Computed values

| formula | space group | case | theory | remark | result |
|---|---|---|---|---|---|
| C | Fd-3m | interstitial Al, with the pure elements as reservoirs | HSE06 | a lower state may be missing; not converged with the cell's size; not checked against measurements | defect formation energy at mid-gap 17.45 eV; most stable charge state with the Fermi level at midgap -1 e; defect formation energy at the valence band maximum (q = -1) 20.10 eV; defect formation energy at the valence band maximum (q = -2) 24.64 eV |
| β-silicon carbide | - | Te_{C} center, with the pure elements as reservoirs | rev-vdW-DF2 with HSE06 band edges | not converged with the cell's size; an unsure finite-size correction; not checked against measurements | defect formation energy at mid-gap 5.94 eV; most stable charge state with the Fermi level at midgap 2 e |
| AlSb | F-43m | Te on Sb's site, with the pure elements as reservoirs | r2SCAN+rVV10 with HSE06 band edges | not checked against measurements | defect formation energy at mid-gap -0.02 eV; most stable charge state with the Fermi level at midgap 1 e |
| HfZrO4 | P-1 | In on Hf's site, an ordered alloy, with the pure elements as reservoirs | HSE06 | a hybrid suits this metal reservoir poorly; not checked against measurements | defect formation energy at mid-gap 6.65 eV; most stable charge state with the Fermi level at midgap -1 e; defect formation energy at the valence band maximum (q = +2) 7.00 eV; defect formation energy at the valence band maximum (q = +1) 7.58 eV; defect formation energy at the valence band maximum (q = -1) 9.38 eV |
| zinc-blende GeSi | F-43m | Pb on Si's site, with the pure elements as reservoirs | rev-vdW-DF2 with HSE06 band edges | not checked against measurements | defect formation energy at mid-gap 1.30 eV; most stable charge state with the Fermi level at midgap 0.00 e |
| indium(III) phosphide (InP) | - | Gd_{In} center, with the pure elements as reservoirs | rev-vdW-DF2 with HSE06 band edges | the guest's 4f shell is frozen; not checked against measurements | defect formation energy at mid-gap -1.05 eV; most stable charge state with the Fermi level at midgap 0.00 e |
| wurtzite GaN | P63mc | Si on Ga's site, with the pure elements as reservoirs | r2SCAN with HSE06 band edges | not checked against measurements | defect formation energy at mid-gap -1.75 eV; most stable charge state with the Fermi level at midgap 1 e |
| InAl7N8 | Cm, #8 | As_{Al} center, an ordered alloy, on the 2a site with 4 N neighbours at a mean 1.91 Å, with the pure elements as reservoirs | r2SCAN with HSE06 band edges | not checked against measurements | defect formation energy at mid-gap 5.04 eV; most stable charge state with the Fermi level at midgap 2 e |
| 2H-tungsten diselenide | - | B_{Se} center, with the pure elements as reservoirs | HSE06 | not checked against measurements | defect formation energy at mid-gap 2.99 eV; most stable charge state with the Fermi level at midgap -1 e; defect formation energy at the valence band maximum (q = 0) 3.51 eV; defect formation energy at the valence band maximum (q = -1) 3.75 eV |
| ferroelectric lithium tantalate | R3c, #161 | B_{i} center, with the pure elements as reservoirs | HSE06 | a lower state may be missing; not checked against measurements | defect formation energy at mid-gap -2.85 eV; most stable charge state with the Fermi level at midgap 3 e; defect formation energy at the valence band maximum (q = +3) -11.08 eV; defect formation energy at the valence band maximum (q = +1) -1.51 eV; defect formation energy at the valence band maximum (q = -1) 8.66 eV |
| 2H-tungsten disulphide | - | Ti_{i} center, with the pure elements as reservoirs | HSE06 | a lower state may be missing; a hybrid suits this metal reservoir poorly; not checked against measurements | defect formation energy at mid-gap 1.28 eV; most stable charge state with the Fermi level at midgap 2 e; defect formation energy at the valence band maximum (q = +2) -0.31 eV; defect formation energy at the valence band maximum (q = +1) 0.76 eV; defect formation energy at the valence band maximum (q = 0) 2.25 eV |
| indium gallium zinc oxide (ZnInGaO4) | R3m, #160 | Sb_{In} center, with the pure elements as reservoirs | HSE06 | not checked against measurements | defect formation energy at mid-gap -0.61 eV; most stable charge state with the Fermi level at midgap 2 e; defect formation energy at the valence band maximum (q = +2) -3.65 eV |
| zinc-blende GaAs | F-43m | Bi on As's site, with the pure elements as reservoirs | rev-vdW-DF2 with HSE06 band edges | not checked against measurements | defect formation energy at mid-gap 1.37 eV; most stable charge state with the Fermi level at midgap 0.00 e |
| zinc-blende GaSb | F-43m | B on Sb's site, with the pure elements as reservoirs | r2SCAN+rVV10 with HSE06 band edges | an unsure finite-size correction; not checked against measurements | defect formation energy at mid-gap 1.80 eV; most stable charge state with the Fermi level at midgap -2 e |
| zinc-blende aluminium phosphide | - | Ti_{i} center, with the pure elements as reservoirs | rev-vdW-DF2 with HSE06 band edges | a lower state may be missing; not checked against measurements | defect formation energy at mid-gap 1.48 eV; most stable charge state with the Fermi level at midgap 1 e |
| rhombohedral germanium monotelluride | - | Ag_{Ge} center, with the pure elements as reservoirs | r2SCAN+rVV10 with HSE06 band edges | not checked against measurements | defect formation energy at mid-gap -0.31 eV; most stable charge state with the Fermi level at midgap -1 e |
| c-boron arsenide | - | Ru_{i} center, with the pure elements as reservoirs | r2SCAN with HSE06 band edges | a lower state may be missing; not checked against measurements | defect formation energy at mid-gap 4.99 eV; most stable charge state with the Fermi level at midgap 0.00 e |
| wurtzite BeO | P63mc | Ni on Be's site, with the pure elements as reservoirs | HSE06 | a hybrid suits this metal reservoir poorly; not checked against measurements | defect formation energy at mid-gap 4.53 eV; most stable charge state with the Fermi level at midgap 0.00 e; defect formation energy at the valence band maximum (q = +1) 2.53 eV; defect formation energy at the valence band maximum (q = 0) 4.53 eV; defect formation energy at the valence band maximum (q = -1) 10.16 eV; defect formation energy at the valence band maximum (q = -2) 18.39 eV |
| anatase TiO2 | I41/amd | interstitial W, with the pure elements as reservoirs | rev-vdW-DF2 with HSE06 band edges | a lower state may be missing; an unsure finite-size correction; not checked against measurements | defect formation energy at mid-gap -4.33 eV; most stable charge state with the Fermi level at midgap 6 e |
| tungstic oxide (WO3) | P2_1/c, #14 | C_{i} center, with the pure elements as reservoirs | r2SCAN with HSE06 band edges | a lower state may be missing; not checked against measurements | defect formation energy at mid-gap -2.83 eV; most stable charge state with the Fermi level at midgap 4 e |
| hexagonal lanthanum(III) oxide | P-3m1, #164 | Zn_{La} center, with the pure elements as reservoirs | HSE06 | a hybrid suits this metal reservoir poorly; not checked against measurements | defect formation energy at mid-gap 5.71 eV; most stable charge state with the Fermi level at midgap -1 e; defect formation energy at the valence band maximum (q = +1) 5.68 eV; defect formation energy at the valence band maximum (q = -1) 8.35 eV; defect formation energy at the valence band maximum (q = -3) 17.50 eV |
| ZrO2 | Pca21 | W on Zr's site, with the pure elements as reservoirs | rev-vdW-DF2 with HSE06 band edges | not checked against measurements | defect formation energy at mid-gap 4.69 eV; most stable charge state with the Fermi level at midgap 2 e |
| zinc(II) selenide (ZnSe) | - | Sn_{Zn} center, with the pure elements as reservoirs | r2SCAN with HSE06 band edges | not checked against measurements | defect formation energy at mid-gap 2.12 eV; most stable charge state with the Fermi level at midgap 1 e |
| ferroelectric LN | - | Si_{Li} center, with the pure elements as reservoirs | HSE06 | not checked against measurements | defect formation energy at mid-gap -2.68 eV; most stable charge state with the Fermi level at midgap 3 e; defect formation energy at the valence band maximum (q = +3) -10.52 eV; defect formation energy at the valence band maximum (q = +1) -1.62 eV |